DFT results

monoclinic HfO2 (space group P21/c, monoclinic), complex of an In dopant on a Hf site and a F dopant on an O site, charge -1, spin 1/2, on the O site with 3 Hf at a mean 2.08 Å, about C1 symmetry, nucleus: In with 6 O at 2.16 to 2.41 Å and 1 F at 2.28 Å, part of the defect and with the most spin / DD-PBE0 on HSE06 geometries (remark: this charge is never the stable one) / spin density integrated over the atom's Voronoi cell: 0.408 electrons